First-principles data

PET-MAD-S 1.6 (machine-learned potential) gives ordered In0.75Ga0.25N (space group P3m1) a relative energy E_rel (reference: P2/m structure) of -250.6 meV/atom.